DFT results

r²SCAN run on Pt₄PdTi₅ in P4/mmm finished: magnetization M = 0.00 μ_B/atom